Computed values

DFT-PBEsol gives Nb4ReMo (space group Cmmm) an E_f of -0.19 eV per atom.
DFT-HSE06 gives NaZr2Cl6 (space group No. 162) (remark: doubtful: it includes the strain energy of another functional's geometry) an E_f of -1.71 eV per atom.
vdW-DF gives ordered Hf2Ta0.5Nb0.5Se3Te3 (space group No. 1) (remark: doubtful: it includes the strain energy of another functional's geometry) an E_f of -0.90 eV per atom.
optPBE-vdW gives K2SrBe2F8 (space group No. 166) (remark: doubtful: it includes the strain energy of another functional's geometry) an E_f of -3.54 eV per atom.
r2SCAN+rVV10 predicts that VMnSe5 (space group No. 11) has an E_f of -0.65 eV per atom.
DFT-PBEsol predicts that Cu7Au2 (space group No. 162) has an E_f of 0.02 eV per atom.
r2SCAN+D3(BJ) predicts that NbSe2 (space group P63mc) has an E_f of -0.99 eV per atom.
OFR2 predicts that barium digermanide (space group No. 191) has an E_f of -0.53 eV per atom.
DFT-HSE06 predicts that Ta2MoSe4Te2 (space group No. 187) (remark: doubtful: it includes the strain energy of another functional's geometry) has an E_f of -0.73 eV per atom.
RPA@PBEsol predicts that HfMo2Mn (space group No. 216) (remark: doubtful: it includes the strain energy of another functional's geometry) has an E_f of -0.04 eV per atom.
DFT-r2SCAN gives ordered V3Sn0.5Si0.5 (space group No. 200) an E_f of -0.28 eV per atom.
DFT-r2SCAN predicts that Fe3IrN (space group No. 221) (remark: doubtful) has an E_f of -0.08 eV per atom.
SG4 gives CdPbAs2 (space group No. 38) (remark: doubtful: it includes the strain energy of another functional's geometry) an E_f of 0.16 eV per atom.
PET-MAD-S 1.6 (machine-learned potential) gives Ba2Ag4CuGe3 (space group No. 115) an E_f of -0.25 eV per atom.
DFT-r2SCAN predicts that TaVPt4Ni2 (space group C222) has an E_f of -0.53 eV per atom.
DFT-HSE06 predicts that BaScLiTe3 (space group No. 11) has an E_f of -1.59 eV per atom.